According to r2SCAN, H at the Σ5 (001) twist grain boundary in bcc Mo (most stable interstitial site, one solute atom per 0.99 nm²) (remark: this method missed its lab check) has an energy of the segregated solute minus that of the solute on an interstitial site in bulk Mo of -0.91 eV.